the reaction Ta(HF)N* → TaN* + HF* on N-terminated ε-TaN(10-11) by rev-vdW-DF2 (remark: a reactant or product has no intact minimum) => dTS(Ta-F), breaking bond 3.22 angstrom, abs(ν_imag) at the TS, rigid slab 98 1/cm, q_Bader(ads) at the TS -0.17 e, zero-point energy correction to the forward activation energy 0.01 eV